Simulation summary

BMn2O4 (space group P21/c, No. 14) by r²SCAN+U → E_form -2.31 eV/atom